- ordered GaSb0.125P0.875 (F-43m): r²SCAN net magnetic moment μ 0.00 μB/atom
- Ba2GeAs2 (P2_1/c): r²SCAN+rVV10 crystal density 5.29 g/cm3, energy relative to the most stable decomposition products -23 meV/atom, cohesive energy per atom 4.04 eV per atom
- Y3Ga3Si (Imm2): r²SCAN shear modulus 59 GPa, Young's modulus E 142 GPa
- Fe6Ge5(021) slab (C2/m): r²SCAN surface energy γ 1.19 J/m2